First-principles data

| formula | space group | case | functional | remark | result |
|---|---|---|---|---|---|
| rhombohedral NaLi$_2$Rh$_3$O$_6$ | R$\bar{3}$ | - | PBEsol+DMFT | - | largest lasting moment of a d shell in the paramagnet 0.034 μB; largest instantaneous moment of a d shell 0.985 μB |
| hexagonal MoReSe$_4$ | P$\bar{6}$m2 | - | PBEsol+DMFT | - | largest lasting moment of a d shell in the paramagnet 0.000 μB; largest instantaneous moment of a d shell 1.761 μB; mass enhancement of the quasiparticles 1.008 |
| tetragonal Nb$_3$Au$_2$ | I4/mmm | - | PBEsol+DMFT | - | largest lasting moment of a d shell in the paramagnet 0.086 μB; largest instantaneous moment of a d shell 1.761 μB; mass enhancement of the quasiparticles 1.104 |
| cubic Pd$_3$Sn | Fm$\bar{3}$m | in the unit cell of Cu$_3$Sn | PBEsol+DMFT | - | largest lasting moment of a d shell in the paramagnet 0.019 μB; largest instantaneous moment of a d shell 0.667 μB; mass enhancement of the quasiparticles 1.024 |
| monoclinic LaNiAl | C2/m | - | PBEsol+DMFT | - | largest lasting moment of a d shell in the paramagnet 0.029 μB; largest instantaneous moment of a d shell 0.990 μB; mass enhancement of the quasiparticles 1.092 |
| Hf4CrC2N3 | I4mm | - | PBEsol+DMFT | not the ground state | largest lasting moment of a d shell in the paramagnet 2.235 μB; largest instantaneous moment of a d shell 2.724 μB |
| FeIrPt6 | I4/mmm, #139 | (001) in-plane biaxial strain of +2%, no out-of-plane cell relaxation | PBEsol+DMFT | - | largest lasting moment of a d shell in the paramagnet 2.884 μB; largest instantaneous moment of a d shell 3.040 μB |
| trigonal MoRuIrO$_6$ | P3m1 | -3.6% (0001) biaxial strain | PBEsol+DMFT | - | largest lasting moment of a d shell in the paramagnet 1.658 μB; largest instantaneous moment of a d shell 2.103 μB |
| cubic CrFeSi$_2$ | Fm$\bar{3}$m | - | PBEsol+DMFT | - | largest lasting moment of a d shell in the paramagnet 0.743 μB; largest instantaneous moment of a d shell 1.954 μB; mass enhancement of the quasiparticles 1.558 |
| tetragonal CrPt$_4$Pd$_3$ | I4/mmm | - | PBEsol+DMFT | - | largest lasting moment of a d shell in the paramagnet 3.197 μB; largest instantaneous moment of a d shell 3.507 μB |
| monoclinic Zr$_4$HfCrN$_6$ | C2/m | - | PBEsol+DMFT | - | largest lasting moment of a d shell in the paramagnet 1.463 μB; largest instantaneous moment of a d shell 2.303 μB; mass enhancement of the quasiparticles 2.435 |
| trigonal Fe$_6$CN$_2$ | P$\bar{3}$1m | under an applied pressure of 10 GPa | PBEsol+DMFT | - | largest lasting moment of a d shell in the paramagnet 0.823 μB; largest instantaneous moment of a d shell 1.961 μB; mass enhancement of the quasiparticles 2.189 |
| cubic VMo$_3$ | Fm$\bar{3}$m | under an applied pressure of 5 GPa | PBEsol+DMFT | - | largest lasting moment of a d shell in the paramagnet 0.080 μB; largest instantaneous moment of a d shell 1.816 μB; mass enhancement of the quasiparticles 1.125 |
| tetragonal TiSiP | P4/nmm | +0.5% uniaxial deformation along [110] | PBEsol+DMFT | - | largest lasting moment of a d shell in the paramagnet 0.046 μB; largest instantaneous moment of a d shell 1.602 μB; mass enhancement of the quasiparticles 1.073 |
| cubic NbFe$_3$ | Pm$\bar{3}$m | in the unit cell of VFe$_3$ | PBEsol+DMFT | - | largest lasting moment of a d shell in the paramagnet 0.533 μB; largest instantaneous moment of a d shell 1.800 μB; mass enhancement of the quasiparticles 1.770 |
| trigonal Co$_2$AgCuAl$_6$ | P3m1 | under an applied pressure of 12 GPa | PBEsol+DMFT | - | largest lasting moment of a d shell in the paramagnet 0.103 μB; largest instantaneous moment of a d shell 1.289 μB; mass enhancement of the quasiparticles 1.182 |